Simulation summary

When OH adsorbed on amorphous SiO2 with 4.1 Si-CH3 per nm² (coverage 0.69 per nm², intact) is calculated with r2SCAN+rVV10 (remark: one small patch, and a learned potential made the glass; at best metastable, as a reacted form is lower in r2SCAN+rVV10; a bond of the surface opens), the adsorption-induced deformation energy of the surface is 5.09 eV, the adsorbate strain energy (distortion/interaction analysis) is 0.01 eV, the adsorbate-slab interaction energy, excluding deformation energies is -6.52 eV, the nonlocal dispersion component of E_ads is -0.01 eV, the change in zero-point vibrational energy on adsorption is 0.15 eV and the maximum harmonic frequency of the adsorbate is 3809 cm-1.